Computed values

Q: What does PBEsol give for InTlF₃(110) surface (No. 12) (d_slab = 16.7 Å)?
A: The electron affinity is 3.61 eV.

Task: estimate the r2SCAN result for the (010) surface of MgCd3Te4 (Cm) (11.5 Å film).
Answer: electron affinity 3.56 eV